formula	symmetry	functional	remark	maximum zone-center phonon frequency (no LO-TO splitting) [1/cm]
Rh5Ni4	C2/m	PET-OMat-S (machine-learned potential)	without LO-TO splitting	240
Sc6In2N	Fm-3m	PET-OMat-S (machine-learned potential)	without LO-TO splitting	440
Ti3Pd4	I4/mmm	DFT-PBEsol	without LO-TO splitting	268
BaPb5ZrO8	Immm, orthorhombic	MACE-MPA-0 (machine-learned potential)	without LO-TO splitting	530
BaAgGa6	P4/mmm	DFT-PBEsol	without LO-TO splitting	212
ordered WMn2Ge0.5Si0.5	P4/mmm, tetragonal	DFT-PBEsol	without LO-TO splitting	346
Cu4PdSn	C2, monoclinic	MACE-MPA-0 (machine-learned potential)	without LO-TO splitting	217
ordered BaMg2Zn0.5Cd0.5Ni	P4mm, tetragonal	PET-OMat-S (machine-learned potential)	without LO-TO splitting	222
In2B3AsSb4	R3m, rhombohedral	PET-OMat-S (machine-learned potential)	without LO-TO splitting	566
Ca3YTe4	Cmmm, orthorhombic	PET-OMAD-S (machine-learned potential)	without LO-TO splitting	206
Ru5Ga3	Cmmm	MACE-MPA-0 (machine-learned potential)	without LO-TO splitting	214
Mo2WGa3O12	C2/m	SevenNet-l3i5 (machine-learned potential)	without LO-TO splitting	845